Within vdW-DF2, Cd3AgZn4 (space group Im-3m) (remark: doubtful: it includes the strain energy of another functional's geometry) is found to have a mixing enthalpy with respect to Pm-3m AgZn and Pm-3m CdZn of 12.32 meV per atom.